Relaxed structures from a DFT study of the reaction La-O-H* + SiCl4 → La-O-SiCl3* + HCl (next cycle's ligand exchange; following O-H* + LaCp3 → O-La(C5H5)2* + CpH and then O-La(C5H5)2* + H2O → O-La(C5H5)(OH)* + CpH and then O-La(C5H5)(OH)* + H2O → O-La(OH)2* + CpH; the grafted La is bonded to two O and two OH of the surface) on α-cristobalite SiO2(101) with 4.9 single silanols per nm²

They can include metastable forms, forms that only their symmetry keeps from distorting, and reference structures, such as a clean host or a free molecule. Many lattices were held, and may come from another functional. Learned potentials proposed many of the starting structures, and made any amorphous part.

A slab (4 Cl, 17 H, 1 La, 66 O and 33 Si atoms), relaxed in r2SCAN+rVV10 with the first 40 atoms held:
121
Lattice="12.8567 0 0 -2.0524 12.6918 0 0 0 27.5" pbc="T T F"
H 7.08 2.814 6
H 3.353 5.987 6
H -0.375 9.16 6
H 8.755 12.333 6
H 1.73 0.184 6.474
H 10.859 3.357 6.474
H 7.132 6.53 6.474
H 3.405 9.703 6.474
O 5.86 1.102 7.332
O 2.133 4.275 7.332
O 11.262 7.448 7.332
O 7.535 10.621 7.332
Si 6.589 2.542 7.355
Si 2.862 5.715 7.355
Si -0.866 8.888 7.355
Si 8.264 12.061 7.355
Si 2.254 0.294 7.843
O 9.266 0.518 7.774
Si 11.383 3.467 7.843
O 5.539 3.691 7.774
Si 7.656 6.64 7.843
O 1.812 6.864 7.774
Si 3.929 9.813 7.843
O 10.942 10.037 7.774
O 0 2.816 7.898
O 9.129 5.989 7.898
O 5.402 9.162 7.898
O 1.675 12.335 7.898
Si 5.232 0.017 8.345
O 2.383 1.84 8.29
Si 1.505 3.19 8.345
O 11.512 5.013 8.29
Si 10.634 6.363 8.345
O 7.785 8.186 8.29
Si 6.907 9.536 8.345
O 4.058 11.358 8.29
O 7.806 2.577 8.414
O 4.078 5.75 8.414
O 0.351 8.923 8.414
O 9.48 12.096 8.414
Si 9.109 1.725 8.847
Si 5.375 4.893 8.844
Si 1.651 8.063 8.85
O 10.411 2.676 8.866
O 6.679 5.846 8.864
O 2.949 9.027 8.866
Si 10.776 11.237 8.852
O -0.77 12.185 8.868
O 5.288 0.612 9.849
O 1.533 3.806 9.839
O 10.679 6.995 9.827
O 6.893 10.183 9.831
O 5.146 4.29 10.317
O 1.469 7.463 10.335
O 10.544 10.659 10.343
O 8.931 1.164 10.351
O 9.203 5.342 11.23
Si 4.558 0.418 11.265
O 0.119 2.122 11.265
Si 0.897 3.548 11.301
Si 10.03 6.733 11.279
O 5.482 8.508 11.269
Si 6.269 9.916 11.295
O 1.701 11.703 11.272
O 3.603 1.664 11.566
O -0.133 4.745 11.647
O 9.018 7.951 11.608
O 5.244 11.115 11.7
Si 5.682 4.5 11.827
Si 9.434 1.389 11.873
Si 1.965 7.662 11.863
Si 11.042 10.833 11.872
O 7.147 3.834 11.971
O -0.349 10.163 12.04
O 10.883 0.732 12.118
O 3.435 7.05 12.096
O 5.846 6.067 12.177
O 2.071 9.245 12.21
O 9.542 2.942 12.291
Si 8.653 4.296 12.338
Si 1.18 10.574 12.302
O -1.654 12.387 12.274
Si 12.435 1.087 12.393
O 2.043 3.547 12.44
O 11.185 6.714 12.406
Si 4.982 7.418 12.372
O 7.45 9.932 12.397
O 5.679 0.358 12.467
O 8.347 0.621 12.799
Si 3.397 2.727 12.807
O 4.649 3.766 12.818
Si -0.33 5.881 12.794
O 0.909 6.924 12.826
Si 8.759 9.05 12.765
Si 5.052 12.305 12.763
O 10.021 10.063 12.859
O 8.789 5.06 13.764
O 1.384 11.256 13.788
O -0.258 1.74 13.871
O 5.163 8.015 13.866
H 0.639 1.837 14.216
O 3.307 1.935 14.183
H 6.065 8.088 14.205
O 8.416 8.318 14.174
O -0.441 5.236 14.268
H 8.746 7.416 14.29
O 4.76 11.803 14.302
H 12.045 4.352 14.361
H 8.868 4.51 14.564
H 0.988 10.873 14.588
H 5.513 11.82 14.923
Cl 6.718 2.633 15.094
La 4.632 0.397 15.162
Cl 9.491 3.123 16.202
Cl 9.071 0.068 16.263
O 1.354 11.906 16.476
Si 7.857 1.742 16.687
O 6.433 0.736 16.91
H 0.748 11.635 17.168
H 6.465 0.246 17.74
Cl 7.83 2.344 18.671

A slab (4 Cl, 17 H, 1 La, 66 O and 33 Si atoms), relaxed in r2SCAN+rVV10 with the first 40 atoms held:
121
Lattice="12.8567 0 0 -2.0524 12.6918 0 0 0 27.5" pbc="T T F"
H 7.08 2.814 6
H 3.353 5.987 6
H -0.375 9.16 6
H 8.755 12.333 6
H 1.73 0.184 6.474
H 10.859 3.357 6.474
H 7.132 6.53 6.474
H 3.405 9.703 6.474
O 5.86 1.102 7.332
O 2.133 4.275 7.332
O 11.262 7.448 7.332
O 7.535 10.621 7.332
Si 6.589 2.542 7.355
Si 2.862 5.715 7.355
Si -0.866 8.888 7.355
Si 8.264 12.061 7.355
Si 2.254 0.294 7.843
O 9.266 0.518 7.774
Si 11.383 3.467 7.843
O 5.539 3.691 7.774
Si 7.656 6.64 7.843
O 1.812 6.864 7.774
Si 3.929 9.813 7.843
O 10.942 10.037 7.774
O 0 2.816 7.898
O 9.129 5.989 7.898
O 5.402 9.162 7.898
O 1.675 12.335 7.898
Si 5.232 0.017 8.345
O 2.383 1.84 8.29
Si 1.505 3.19 8.345
O 11.512 5.013 8.29
Si 10.634 6.363 8.345
O 7.785 8.186 8.29
Si 6.907 9.536 8.345
O 4.058 11.358 8.29
O 7.806 2.577 8.414
O 4.078 5.75 8.414
O 0.351 8.923 8.414
O 9.48 12.096 8.414
Si 9.107 1.723 8.847
Si 5.374 4.894 8.845
O 10.409 2.676 8.866
O 6.682 5.844 8.865
Si 1.653 8.065 8.852
O 2.952 9.026 8.865
Si 10.778 11.238 8.854
O -0.771 12.188 8.867
O 5.287 0.624 9.84
O 1.529 3.802 9.843
O 10.647 6.962 9.845
O 6.928 10.19 9.822
O 8.914 1.148 10.343
O 5.125 4.314 10.321
O 1.477 7.491 10.35
O 10.568 10.66 10.349
O 5.512 8.476 11.212
Si 4.554 0.438 11.257
O 0.056 2.152 11.253
Si 0.875 3.555 11.3
Si 10.024 6.733 11.317
Si 6.271 9.899 11.26
O 1.71 11.717 11.27
O 9.209 5.337 11.356
O 3.594 1.681 11.546
O -0.127 4.78 11.636
O 9.019 7.962 11.636
O 5.206 11.077 11.613
Si 5.649 4.5 11.838
Si 9.4 1.35 11.873
Si 1.968 7.703 11.879
Si 11.051 10.862 11.882
O 7.105 3.811 11.955
O 10.857 0.709 12.112
O 3.443 7.097 12.115
O -0.341 10.209 12.096
O 5.835 6.063 12.219
O 2.067 9.279 12.249
O 9.491 2.898 12.306
Si 1.194 10.626 12.349
O -1.66 12.423 12.262
O 5.704 0.406 12.436
Si 12.399 1.103 12.38
Si 8.599 4.249 12.39
O 11.197 6.745 12.426
Si 4.998 7.435 12.358
O 7.424 9.942 12.391
O 1.997 3.511 12.46
Si 5.023 12.249 12.694
O 8.335 0.537 12.785
Si 3.373 2.716 12.808
O 4.591 3.791 12.813
Si -0.316 5.905 12.795
O 0.922 6.946 12.837
Si 8.749 9.087 12.769
O 10.007 10.102 12.857
O 5.224 8.119 13.818
O 1.445 11.359 13.791
O 12.546 1.757 13.862
O 8.657 4.916 13.87
H 0.585 1.838 14.215
O 3.321 1.899 14.17
H 6.129 8.094 14.163
O 8.386 8.386 14.193
O 4.665 11.651 14.182
H 12.044 4.367 14.337
O -0.423 5.243 14.263
H 8.82 7.551 14.403
H 5.011 10.801 14.49
H 8.196 4.403 14.554
H 1.162 11.023 14.663
La 4.813 0.529 15.156
Cl 6.72 2.669 15.391
Cl 7.685 12.362 15.806
O 1.624 11.859 16.406
H 7.194 1.165 16.601
Cl 5.544 10.045 16.827
O 7.005 0.242 16.943
Si 6.219 11.942 17.135
H 1.307 11.448 17.213
Cl 6.964 12.059 19.01

A slab (4 Cl, 17 H, 1 La, 66 O and 33 Si atoms), relaxed in r2SCAN+rVV10 with the first 40 atoms held:
121
Lattice="12.8567 0 0 -2.0524 12.6918 0 0 0 27.5" pbc="T T F"
H 7.08 2.814 6
H 3.353 5.987 6
H -0.375 9.16 6
H 8.755 12.333 6
H 1.73 0.184 6.474
H 10.859 3.357 6.474
H 7.132 6.53 6.474
H 3.405 9.703 6.474
O 5.86 1.102 7.332
O 2.133 4.275 7.332
O 11.262 7.448 7.332
O 7.535 10.621 7.332
Si 6.589 2.542 7.355
Si 2.862 5.715 7.355
Si -0.866 8.888 7.355
Si 8.264 12.061 7.355
Si 2.254 0.294 7.843
O 9.266 0.518 7.774
Si 11.383 3.467 7.843
O 5.539 3.691 7.774
Si 7.656 6.64 7.843
O 1.812 6.864 7.774
Si 3.929 9.813 7.843
O 10.942 10.037 7.774
O 0 2.816 7.898
O 9.129 5.989 7.898
O 5.402 9.162 7.898
O 1.675 12.335 7.898
Si 5.232 0.017 8.345
O 2.383 1.84 8.29
Si 1.505 3.19 8.345
O 11.512 5.013 8.29
Si 10.634 6.363 8.345
O 7.785 8.186 8.29
Si 6.907 9.536 8.345
O 4.058 11.358 8.29
O 7.806 2.577 8.414
O 4.078 5.75 8.414
O 0.351 8.923 8.414
O 9.48 12.096 8.414
Si 9.107 1.723 8.846
Si 5.374 4.893 8.844
O 10.408 2.678 8.866
O 6.681 5.844 8.865
Si 1.653 8.064 8.853
O 2.952 9.026 8.865
Si 10.778 11.237 8.853
O -0.771 12.188 8.866
O 5.291 0.627 9.84
O 1.531 3.817 9.834
O 10.649 6.963 9.845
O 6.915 10.185 9.827
O 8.922 1.144 10.341
O 5.127 4.296 10.315
O 1.48 7.486 10.348
O 10.565 10.658 10.347
O 0.088 2.152 11.244
O 5.515 8.487 11.249
Si 4.559 0.429 11.256
Si 0.886 3.566 11.293
Si 10.029 6.737 11.317
Si 6.273 9.91 11.278
O 1.721 11.705 11.252
O 9.209 5.345 11.361
O 3.594 1.666 11.558
O -0.129 4.778 11.638
O 9.025 7.966 11.638
O 5.224 11.096 11.649
Si 5.665 4.486 11.826
Si 9.428 1.354 11.863
O 7.121 3.795 11.942
Si 1.979 7.694 11.877
Si 11.066 10.858 11.874
O 10.887 0.714 12.093
O 3.451 7.079 12.107
O -0.329 10.195 12.072
O 5.849 6.051 12.189
O 2.08 9.27 12.243
O 9.52 2.905 12.286
Si 1.204 10.615 12.333
O -1.635 12.419 12.251
O 5.701 0.394 12.445
Si 12.43 1.102 12.369
O 2.022 3.542 12.439
Si 8.61 4.243 12.383
O 11.203 6.749 12.426
Si 5.005 7.416 12.367
O 7.441 9.953 12.397
Si 5.042 12.279 12.722
O 8.369 0.551 12.791
Si 3.378 2.724 12.802
O 4.621 3.77 12.814
Si -0.311 5.906 12.795
O 0.931 6.94 12.837
Si 8.764 9.093 12.768
O 10.025 10.104 12.857
O 5.22 8.039 13.85
O 1.44 11.358 13.769
O -0.276 1.756 13.85
O 8.661 4.891 13.872
H 0.622 1.841 14.198
O 3.291 1.926 14.175
H 6.129 8.061 14.178
O 8.411 8.398 14.199
O 4.695 11.731 14.231
H 12.022 4.381 14.34
O -0.422 5.247 14.265
H 8.835 7.554 14.398
H 8.233 4.352 14.557
H 1.175 11.029 14.655
H 5.376 11.288 14.759
La 4.763 0.524 15.14
Cl 6.858 2.487 15.422
O 1.564 11.799 16.343
Cl 6.771 10.783 16.512
H 7.077 0.986 16.716
O 6.683 0.142 17.092
H 1.329 11.356 17.16
Si 5.553 11.745 17.851
Cl 4.316 10.393 18.688
Cl 6.73 12.608 19.244

A slab (4 Cl, 17 H, 1 La, 66 O and 33 Si atoms), relaxed in r2SCAN+rVV10 with the first 40 atoms held:
121
Lattice="12.8567 0 0 -2.0524 12.6918 0 0 0 27.5" pbc="T T F"
H 7.08 2.814 6
H 3.353 5.987 6
H -0.375 9.16 6
H 8.755 12.333 6
H 1.73 0.184 6.474
H 10.859 3.357 6.474
H 7.132 6.53 6.474
H 3.405 9.703 6.474
O 5.86 1.102 7.332
O 2.133 4.275 7.332
O 11.262 7.448 7.332
O 7.535 10.621 7.332
Si 6.589 2.542 7.355
Si 2.862 5.715 7.355
Si -0.866 8.888 7.355
Si 8.264 12.061 7.355
Si 2.254 0.294 7.843
O 9.266 0.518 7.774
Si 11.383 3.467 7.843
O 5.539 3.691 7.774
Si 7.656 6.64 7.843
O 1.812 6.864 7.774
Si 3.929 9.813 7.843
O 10.942 10.037 7.774
O 0 2.816 7.898
O 9.129 5.989 7.898
O 5.402 9.162 7.898
O 1.675 12.335 7.898
Si 5.232 0.017 8.345
O 2.383 1.84 8.29
Si 1.505 3.19 8.345
O 11.512 5.013 8.29
Si 10.634 6.363 8.345
O 7.785 8.186 8.29
Si 6.907 9.536 8.345
O 4.058 11.358 8.29
O 7.806 2.577 8.414
O 4.078 5.75 8.414
O 0.351 8.923 8.414
O 9.48 12.096 8.414
Si 9.108 1.723 8.85
Si 5.373 4.893 8.841
O 10.41 2.676 8.867
O 6.681 5.844 8.866
Si 1.652 8.062 8.851
O 2.951 9.025 8.866
Si 10.776 11.237 8.851
O -0.771 12.185 8.868
O 5.288 0.629 9.842
O 1.545 3.802 9.84
O 10.683 6.99 9.83
O 6.902 10.182 9.832
O 5.13 4.29 10.311
O 1.476 7.455 10.335
O 10.529 10.663 10.34
O 8.924 1.164 10.356
O 9.252 5.313 11.244
O 1.743 11.67 11.224
Si 4.568 0.4 11.262
O 0.134 2.107 11.254
Si 0.919 3.53 11.304
Si 10.054 6.72 11.288
O 5.508 8.488 11.262
Si 6.284 9.903 11.294
O 3.595 1.626 11.596
O 9.025 7.92 11.626
O -0.114 4.725 11.651
O 5.259 11.094 11.708
Si 5.674 4.484 11.816
Si 9.43 1.368 11.88
O 7.143 3.815 11.937
Si 1.976 7.66 11.863
Si 11.058 10.822 11.861
O -0.332 10.156 11.983
O 10.889 0.73 12.109
O 3.449 7.046 12.094
O 5.85 6.046 12.188
O 2.081 9.236 12.208
O 9.524 2.919 12.32
Si 8.643 4.276 12.321
Si 1.193 10.574 12.286
O -1.649 12.374 12.281
Si 12.444 1.076 12.381
O 2.058 3.524 12.449
O 11.209 6.705 12.413
Si 4.996 7.407 12.368
O 7.468 9.918 12.395
O 5.702 0.367 12.453
O 8.362 0.586 12.82
Si 3.407 2.697 12.834
O 4.664 3.739 12.819
Si -0.308 5.864 12.794
O 0.93 6.905 12.826
Si 8.777 9.041 12.767
Si 5.048 12.285 12.767
O 10.046 10.041 12.852
O 1.374 11.278 13.736
O 8.72 5.052 13.754
O -0.244 1.747 13.855
O 5.194 8.012 13.859
H 0.644 1.736 14.236
O 3.336 1.943 14.227
H 6.102 8.076 14.183
O 8.427 8.324 14.185
H -0.61 4.252 14.304
O -0.453 5.201 14.26
H 8.803 7.445 14.323
O 4.695 11.782 14.288
H 8.294 4.607 14.495
H 0.927 11.071 14.614
H 5.365 11.423 14.894
La 4.58 0.316 15.238
Cl 6.578 2.906 15.203
O 0.973 11.696 16.131
H 7.327 2.41 16.152
Cl 6.308 11.051 16.939
H 0.657 11.27 16.929
O 6.038 0.301 17.04
Cl 8.689 1.54 17.683
Si 5.306 12.645 17.8
Cl 5.087 12.201 19.765

A slab (4 Cl, 17 H, 1 La, 66 O and 33 Si atoms), relaxed in r2SCAN+rVV10 with the first 40 atoms held:
121
Lattice="12.8567 0 0 -2.0524 12.6918 0 0 0 27.5" pbc="T T F"
H 7.08 2.814 6
H 3.353 5.987 6
H -0.375 9.16 6
H 8.755 12.333 6
H 1.73 0.184 6.474
H 10.859 3.357 6.474
H 7.132 6.53 6.474
H 3.405 9.703 6.474
O 5.86 1.102 7.332
O 2.133 4.275 7.332
O 11.262 7.448 7.332
O 7.535 10.621 7.332
Si 6.589 2.542 7.355
Si 2.862 5.715 7.355
Si -0.866 8.888 7.355
Si 8.264 12.061 7.355
Si 2.254 0.294 7.843
O 9.266 0.518 7.774
Si 11.383 3.467 7.843
O 5.539 3.691 7.774
Si 7.656 6.64 7.843
O 1.812 6.864 7.774
Si 3.929 9.813 7.843
O 10.942 10.037 7.774
O 0 2.816 7.898
O 9.129 5.989 7.898
O 5.402 9.162 7.898
O 1.675 12.335 7.898
Si 5.232 0.017 8.345
O 2.383 1.84 8.29
Si 1.505 3.19 8.345
O 11.512 5.013 8.29
Si 10.634 6.363 8.345
O 7.785 8.186 8.29
Si 6.907 9.536 8.345
O 4.058 11.358 8.29
O 7.806 2.577 8.414
O 4.078 5.75 8.414
O 0.351 8.923 8.414
O 9.48 12.096 8.414
Si 9.108 1.723 8.849
Si 5.374 4.893 8.841
O 10.41 2.676 8.866
O 6.681 5.844 8.866
Si 1.652 8.062 8.851
O 2.951 9.025 8.865
Si 10.776 11.237 8.851
O -0.772 12.186 8.868
O 5.289 0.63 9.841
O 1.544 3.8 9.842
O 10.679 6.991 9.83
O 6.903 10.185 9.83
O 5.131 4.29 10.31
O 1.477 7.451 10.333
O 10.536 10.662 10.342
O 8.924 1.162 10.355
O 1.74 11.675 11.224
Si 4.567 0.404 11.261
O 0.129 2.113 11.263
Si 0.919 3.534 11.307
O 9.255 5.315 11.252
Si 10.055 6.724 11.291
O 5.511 8.49 11.26
Si 6.283 9.906 11.292
O 3.596 1.632 11.592
O 9.026 7.923 11.634
O -0.111 4.732 11.653
O 5.255 11.095 11.703
Si 5.678 4.486 11.814
Si 9.429 1.365 11.879
O 7.146 3.814 11.934
Si 1.981 7.662 11.859
Si 11.062 10.825 11.863
O -0.329 10.161 11.995
O 10.887 0.725 12.107
O 3.454 7.046 12.089
O 5.857 6.048 12.183
O 2.089 9.24 12.193
O 9.526 2.916 12.317
Si 8.644 4.274 12.323
Si 1.2 10.576 12.288
O -1.647 12.379 12.28
Si 12.44 1.076 12.385
O 11.213 6.713 12.412
Si 5 7.407 12.365
O 7.468 9.926 12.392
O 5.7 0.371 12.452
O 2.058 3.523 12.452
O 8.359 0.585 12.818
Si 3.412 2.701 12.831
O 4.665 3.746 12.817
Si -0.303 5.873 12.795
O 0.936 6.913 12.827
Si 8.776 9.049 12.769
Si 5.044 12.285 12.765
O 10.048 10.046 12.853
O 1.395 11.263 13.744
O 8.721 5.04 13.762
O -0.257 1.738 13.865
O 5.197 8.01 13.857
H 0.638 1.759 14.23
O 3.346 1.945 14.224
H 6.107 8.081 14.179
O 8.417 8.344 14.192
H -0.648 4.275 14.31
O -0.442 5.214 14.263
O 4.691 11.779 14.284
H 8.814 7.48 14.355
H 8.278 4.598 14.495
H 0.887 11.121 14.606
H 5.362 11.418 14.886
La 4.57 0.313 15.243
Cl 6.57 2.884 15.169
H 7.347 2.388 16.097
O 0.883 11.761 16.095
H 0.371 11.428 16.834
Cl 6.322 11.029 16.908
O 6.05 0.281 17.031
Cl 8.722 1.529 17.576
Si 5.338 12.639 17.762
Cl 5.178 12.237 19.741

A slab (4 Cl, 17 H, 1 La, 66 O and 33 Si atoms), relaxed in r2SCAN+rVV10 with the first 40 atoms held:
121
Lattice="12.8567 0 0 -2.0524 12.6918 0 0 0 27.5" pbc="T T F"
H 7.08 2.814 6
H 3.353 5.987 6
H -0.375 9.16 6
H 8.755 12.333 6
H 1.73 0.184 6.474
H 10.859 3.357 6.474
H 7.132 6.53 6.474
H 3.405 9.703 6.474
O 5.86 1.102 7.332
O 2.133 4.275 7.332
O 11.262 7.448 7.332
O 7.535 10.621 7.332
Si 6.589 2.542 7.355
Si 2.862 5.715 7.355
Si -0.866 8.888 7.355
Si 8.264 12.061 7.355
Si 2.254 0.294 7.843
O 9.266 0.518 7.774
Si 11.383 3.467 7.843
O 5.539 3.691 7.774
Si 7.656 6.64 7.843
O 1.812 6.864 7.774
Si 3.929 9.813 7.843
O 10.942 10.037 7.774
O 0 2.816 7.898
O 9.129 5.989 7.898
O 5.402 9.162 7.898
O 1.675 12.335 7.898
Si 5.232 0.017 8.345
O 2.383 1.84 8.29
Si 1.505 3.19 8.345
O 11.512 5.013 8.29
Si 10.634 6.363 8.345
O 7.785 8.186 8.29
Si 6.907 9.536 8.345
O 4.058 11.358 8.29
O 7.806 2.577 8.414
O 4.078 5.75 8.414
O 0.351 8.923 8.414
O 9.48 12.096 8.414
Si 9.109 1.725 8.847
Si 5.375 4.893 8.844
Si 1.652 8.063 8.85
O 10.411 2.676 8.865
O 6.679 5.847 8.864
O 2.95 9.027 8.867
Si 10.776 11.237 8.852
O -0.77 12.185 8.868
O 5.288 0.611 9.849
O 1.531 3.807 9.839
O 10.683 6.996 9.826
O 6.892 10.184 9.831
O 5.146 4.289 10.315
O 1.47 7.463 10.335
O 10.544 10.658 10.344
O 8.928 1.165 10.351
O 9.203 5.343 11.224
Si 4.557 0.418 11.265
O 0.12 2.122 11.265
Si 0.896 3.549 11.302
Si 10.031 6.734 11.275
O 5.477 8.512 11.267
Si 6.268 9.918 11.295
O 1.698 11.704 11.273
O 3.603 1.665 11.567
O -0.134 4.747 11.647
O 9.016 7.951 11.598
O 5.246 11.118 11.703
Si 5.681 4.502 11.825
Si 9.432 1.393 11.872
Si 1.965 7.664 11.864
Si 11.039 10.832 11.874
O 7.147 3.836 11.971
O -0.351 10.165 12.044
O 10.879 0.733 12.113
O 3.435 7.053 12.099
O 5.847 6.07 12.171
O 2.069 9.247 12.209
O 9.542 2.946 12.29
Si 8.653 4.3 12.334
Si 1.178 10.577 12.305
O -1.66 12.387 12.275
Si 12.43 1.088 12.392
O 2.043 3.549 12.44
O 11.183 6.715 12.404
Si 4.982 7.42 12.371
O 7.449 9.929 12.397
O 5.677 0.357 12.469
O 8.344 0.629 12.8
Si 3.397 2.73 12.808
O 4.648 3.771 12.817
Si -0.331 5.884 12.793
O 0.909 6.925 12.826
Si 8.757 9.045 12.761
Si 5.052 12.308 12.766
O 10.019 10.058 12.86
O 8.792 5.07 13.757
O 1.387 11.26 13.789
O -0.27 1.74 13.87
O 5.17 8.015 13.864
H 0.625 1.856 14.213
O 3.312 1.94 14.185
H 6.074 8.084 14.199
O 8.413 8.3 14.164
O -0.439 5.244 14.27
H 8.741 7.396 14.272
O 4.766 11.81 14.307
H 11.981 4.393 14.375
H 8.853 4.527 14.563
H 0.998 10.875 14.591
H 5.521 11.834 14.925
Cl 6.706 2.663 15.107
La 4.638 0.405 15.165
Cl 9.463 3.191 16.238
Cl 9.087 0.128 16.253
O 1.374 11.903 16.482
Si 7.849 1.777 16.699
O 6.437 0.751 16.911
H 0.755 11.642 17.166
H 6.469 0.263 17.742
Cl 7.811 2.358 18.69

A slab (4 Cl, 17 H, 1 La, 66 O and 33 Si atoms), relaxed in r2SCAN+rVV10 with the first 40 atoms held:
121
Lattice="12.8567 0 0 -2.0524 12.6918 0 0 0 27.5" pbc="T T F"
H 7.08 2.814 6
H 3.353 5.987 6
H -0.375 9.16 6
H 8.755 12.333 6
H 1.73 0.184 6.474
H 10.859 3.357 6.474
H 7.132 6.53 6.474
H 3.405 9.703 6.474
O 5.86 1.102 7.332
O 2.133 4.275 7.332
O 11.262 7.448 7.332
O 7.535 10.621 7.332
Si 6.589 2.542 7.355
Si 2.862 5.715 7.355
Si -0.866 8.888 7.355
Si 8.264 12.061 7.355
Si 2.254 0.294 7.843
O 9.266 0.518 7.774
Si 11.383 3.467 7.843
O 5.539 3.691 7.774
Si 7.656 6.64 7.843
O 1.812 6.864 7.774
Si 3.929 9.813 7.843
O 10.942 10.037 7.774
O 0 2.816 7.898
O 9.129 5.989 7.898
O 5.402 9.162 7.898
O 1.675 12.335 7.898
Si 5.232 0.017 8.345
O 2.383 1.84 8.29
Si 1.505 3.19 8.345
O 11.512 5.013 8.29
Si 10.634 6.363 8.345
O 7.785 8.186 8.29
Si 6.907 9.536 8.345
O 4.058 11.358 8.29
O 7.806 2.577 8.414
O 4.078 5.75 8.414
O 0.351 8.923 8.414
O 9.48 12.096 8.414
Si 9.11 1.721 8.847
Si 10.776 11.237 8.847
O 10.407 2.68 8.865
Si 5.379 4.892 8.852
O 6.679 5.852 8.862
Si 1.651 8.063 8.852
O 2.95 9.025 8.867
O -0.772 12.187 8.868
O 5.28 0.624 9.843
O 1.523 3.826 9.829
O 10.638 7.011 9.824
O 6.893 10.187 9.826
O 8.952 1.124 10.34
O 5.209 4.299 10.339
O 1.46 7.471 10.341
O 10.539 10.648 10.331
Si 4.542 0.478 11.264
O 0.057 2.189 11.26
Si 0.859 3.6 11.282
O 9.148 5.399 11.264
Si 9.963 6.797 11.27
O 5.418 8.579 11.284
Si 6.228 9.974 11.279
O 1.682 11.766 11.302
O 3.596 1.744 11.52
O -0.154 4.823 11.597
O 8.966 8.023 11.605
O 5.229 11.206 11.629
Si 9.437 1.392 11.862
Si 5.664 4.551 11.875
Si 1.932 7.7 11.875
Si 11.045 10.864 11.851
O -0.355 10.191 12.034
O 3.397 7.089 12.14
O 10.885 0.76 12.179
O 9.544 2.965 12.179
O 7.127 3.917 12.154
O 5.81 6.132 12.176
O 2.047 9.283 12.2
O -1.641 12.429 12.198
Si 1.169 10.626 12.323
Si 12.448 1.118 12.39
O 1.995 3.609 12.428
Si 8.673 4.313 12.376
O 11.127 6.8 12.393
Si 4.943 7.476 12.387
O 7.398 10.001 12.397
O 5.671 0.442 12.46
Si -0.4 5.945 12.744
Si 5.028 12.36 12.737
O 8.341 0.658 12.808
Si 3.349 2.774 12.784
O 4.584 3.836 12.826
O 0.867 6.95 12.833
Si 8.722 9.141 12.754
O 9.998 10.131 12.842
O 1.352 11.259 13.827
O -0.135 1.728 13.87
O 8.909 4.908 13.872
O 5.151 8.074 13.88
O 3.207 1.941 14.127
H 0.784 1.691 14.177
H 9.827 4.91 14.181
O -0.765 5.243 14.166
H 6.058 8.082 14.216
O 8.356 8.456 14.183
O 4.698 11.748 14.226
H -0.246 4.483 14.448
H 8.912 7.743 14.511
H 0.933 10.699 14.514
H 5.421 11.418 14.768
La 4.734 0.636 15.201
H 7.04 2.63 15.194
O 6.367 1.952 15.29
H 2.729 10.137 15.933
Cl 0.501 9.262 16.22
Cl -0.269 12.238 16.435
O 2.678 10.954 16.451
Si 1.236 11.058 17.305
Cl 4.224 0.314 18.094
Cl 0.946 10.306 19.166

A slab (4 Cl, 17 H, 1 La, 66 O and 33 Si atoms), relaxed in r2SCAN+rVV10 with the first 40 atoms held:
121
Lattice="12.8567 0 0 -2.0524 12.6918 0 0 0 27.5" pbc="T T F"
H 7.08 2.814 6
H 3.353 5.987 6
H -0.375 9.16 6
H 8.755 12.333 6
H 1.73 0.184 6.474
H 10.859 3.357 6.474
H 7.132 6.53 6.474
H 3.405 9.703 6.474
O 5.86 1.102 7.332
O 2.133 4.275 7.332
O 11.262 7.448 7.332
O 7.535 10.621 7.332
Si 6.589 2.542 7.355
Si 2.862 5.715 7.355
Si -0.866 8.888 7.355
Si 8.264 12.061 7.355
Si 2.254 0.294 7.843
O 9.266 0.518 7.774
Si 11.383 3.467 7.843
O 5.539 3.691 7.774
Si 7.656 6.64 7.843
O 1.812 6.864 7.774
Si 3.929 9.813 7.843
O 10.942 10.037 7.774
O 0 2.816 7.898
O 9.129 5.989 7.898
O 5.402 9.162 7.898
O 1.675 12.335 7.898
Si 5.232 0.017 8.345
O 2.383 1.84 8.29
Si 1.505 3.19 8.345
O 11.512 5.013 8.29
Si 10.634 6.363 8.345
O 7.785 8.186 8.29
Si 6.907 9.536 8.345
O 4.058 11.358 8.29
O 7.806 2.577 8.414
O 4.078 5.75 8.414
O 0.351 8.923 8.414
O 9.48 12.096 8.414
Si 9.11 1.722 8.847
Si 5.38 4.893 8.849
Si 10.775 11.237 8.849
O 10.409 2.679 8.864
O 6.679 5.853 8.863
Si 1.65 8.063 8.853
O 2.951 9.023 8.869
O -0.771 12.185 8.87
O 5.273 0.622 9.846
O 1.542 3.814 9.832
O 10.67 7.026 9.812
O 6.878 10.185 9.832
O 8.95 1.146 10.346
O 5.205 4.29 10.333
O 1.455 7.466 10.342
O 10.518 10.655 10.333
O 9.185 5.364 11.192
Si 9.986 6.77 11.243
Si 4.562 0.428 11.277
O 0.102 2.136 11.251
Si 0.886 3.558 11.282
O 5.436 8.556 11.291
Si 6.245 9.955 11.3
O 1.719 11.7 11.277
O 3.587 1.667 11.582
O -0.15 4.763 11.592
O 8.97 7.975 11.58
O 5.249 11.17 11.707
Si 9.432 1.405 11.871
Si 5.68 4.536 11.862
Si 1.933 7.662 11.878
Si 11.032 10.833 11.855
O -0.361 10.164 11.995
O 7.153 3.919 12.124
O 3.404 7.057 12.122
O 10.88 0.759 12.166
O 9.568 2.975 12.218
O 5.816 6.112 12.18
O 2.029 9.238 12.237
O -1.663 12.389 12.25
Si 8.695 4.327 12.344
Si 1.159 10.587 12.308
Si 12.444 1.095 12.388
O 2.021 3.579 12.43
O 11.147 6.766 12.369
Si 4.945 7.456 12.385
O 7.435 9.957 12.394
O 5.686 0.405 12.472
Si -0.398 5.891 12.727
O 8.326 0.696 12.81
Si 3.372 2.746 12.811
O 4.624 3.791 12.819
O 0.882 6.879 12.831
Si 8.737 9.07 12.751
O 10.015 10.062 12.85
Si 5.055 12.334 12.809
O 8.929 5.027 13.801
O 1.322 11.289 13.772
O -0.156 1.745 13.86
O 5.118 8.037 13.885
H 9.841 4.99 14.129
O -0.79 5.179 14.14
H 0.758 1.708 14.179
O 3.247 1.99 14.2
H 8.676 7.399 14.242
H 6.011 8.232 14.197
O 8.414 8.325 14.159
O 4.836 11.763 14.311
H -0.338 4.358 14.367
H 0.92 10.98 14.612
H 5.063 12.41 15.054
La 4.572 0.396 15.176
Cl -0.687 8.703 15.365
Cl 2.598 8.528 15.666
O 6.569 0.912 16.059
O 1.17 11.815 16.345
H 7.246 1.424 16.504
Si 0.844 8.116 16.561
Cl 0.721 6.135 16.934
H 0.845 11.402 17.147
Cl 0.7 9.087 18.34
